BeIn₈PbSe₂₀Zn₅ in I4̄ by r2SCAN+rVV10 => net magnetization 0.00 μ_B/atom
BeGe₂Pt₄Si in P2₁ by DFT-PBEsol => net magnetization 0.00 μ_B/atom
BPt₃ in P6₃22 by DFT-r2SCAN => net magnetization 0.00 μ_B/atom
InNaSSe in R3m by DFT-r2SCAN => net magnetization 0.00 μ_B/atom